Q: What does r2SCAN with HSE06's shift give for 91.3HfO2·8.7Nb2O5 glass (remark: a learned potential made the glass)?
A: The calculated optical band gap E_g from the Tauc plot is 4.369 eV and the RI at 633 nm is 2.131.